Computed values

With DFT-r2SCAN, we obtain for NaNb$_{3}$Cl$_{8}$ (space group R$\bar{3}$m) a bulk modulus B$_{0}$ of 26 GPa. Calculations on ZrCuAs$_{2}$ (space group P4/nmm) with DFT-r2SCAN yield a bulk modulus B$_{0}$ of 121 GPa. With DFT-r2SCAN, we obtain for Y$_{3}$Zr$_{3}$CuTe$_{2}$ (space group P$\bar{6}$2m) a bulk modulus B$_{0}$ of 79 GPa. With DFT-r2SCAN, we obtain for LaMg2Ge2 (space group P4/mmm) a bulk modulus B$_{0}$ of 66 GPa.